Computed values

| formula | symmetry | system | method | remark | result |
|---|---|---|---|---|---|
| Ca5Ge3O11 | P-1 | - | HSE06 hybrid DFT | - | computed direct band gap 5.19 eV |
| CuHg2GaS4 | I-42m | nonmagnetic calculation | HSE06 hybrid DFT | - | computed direct band gap 1.11 eV; ρ 6.18 g/cm3 |
| Zr6Nb2O17 | C2 | - | HSE06 hybrid DFT | - | computed direct band gap 4.55 eV |
| KTb2CuS4 | Cmcm | - | HSE06 hybrid DFT | 4f levels left out | computed direct band gap 2.00 eV |